When the N–vacancy complex (N$_{\mathrm{O}}$–V$_{\mathrm{La}}$) in rhombohedral AlLaO$_{3}$ (charge-state-specific ground-state geometry) is calculated with HSE06 (remark: rough, as the host's stress is far from linear; the supercell may bias an open shell's anisotropy; it may have changed its form; not checked against measurements), the E$_{form}$(ε$_{biax}$ = -2%) − E$_{form}$(ε$_{biax}$ = 0), (001) plane, q = -3, E$_{F}$ = E$_{V}$ is 21 meV.